DFT results

Within r2SCAN+rVV10, a tetragonal BaNb4O6(001)/cubic ZrRu(110) stack is found to have an interface separation energy of 2.05 J/m², a closest atomic contact across the interface of 2.25 Å and a work function difference (film minus the substrate) of -0.98 eV.